Calculated properties

1. K3AgBr4 (space group Pm-3m): HSE06, on r2SCAN+rVV10's cells HSE06 gap's slope with pressure -25.6 meV per GPa
2. CaPtGe (space group No. 62): the RPA on formation and cohesion (on PBEsol's orbitals) formation energy by the RPA -0.88 eV per atom